At the r2SCAN level, PtCuAu6 (P4/mmm) shows a colour parameter L* of 81, a color coordinate a* of 2, a CIE b* of 7 and a CIELAB chroma of 7.